Q: What does DFT (PBEsol) give for L12 PdCu3 in Pm-3m (+1.6% biaxial strain in the (001) plane)?
A: The resistivity times mean free path, ρλ (along c) is 8.001 10⁻¹⁶ Ω m², the energy relative to the unstrained cell is 2.917 meV/atom and the mean in-plane stress, positive in tension is 2.170 GPa.

Q: What does PBE+D3 give for hcp Mg in P63/mmc (+1% biaxial strain in the (0001) plane)?
A: The resistivity times mean free path, ρλ (along c) is 9.179 10⁻¹⁶ Ω m², the energy relative to the unstrained cell is 1.221 meV/atom and the mean in-plane stress, positive in tension is 0.832 GPa.

Task: estimate the AM05 result for α-Ca (+2% biaxial strain in the (111) plane, other dimensions held).
Answer: resistivity times mean free path, ρλ (along c) 12.46 10⁻¹⁶ Ω m²

Q: What does RPBE give for LiMg in P4/mmm, No. 123 (1 + 1 superlattice)?
A: The resistivity times mean free path, ρλ (along c) is 9.879 10⁻¹⁶ Ω m².

Task: estimate the r2SCAN meta-GGA result for TiRu3Ta2 in P-3m1, No. 164.
Answer: resistivity times mean free path, ρλ (along c) 7.740 10⁻¹⁶ Ω m²

Task: estimate the DFT (PBEsol) result for Pt2Al3 in P-3m1 (+1% uniaxial strain along [0001], other dimensions held).
Answer: resistivity times mean free path, ρλ (along c) 27.46 10⁻¹⁶ Ω m², energy relative to the unstrained cell 1.503 meV/atom and uniaxial stress, positive in tension 3.013 GPa

Task: estimate the DFT (PBEsol) result for RhRu5 in P-6m2.
Answer: resistivity times mean free path, ρλ (along c) 5.278 10⁻¹⁶ Ω m²

Task: estimate the r2SCAN meta-GGA result for gamma TiAl.
Answer: resistivity times mean free path, ρλ (along c) 10.73 10⁻¹⁶ Ω m²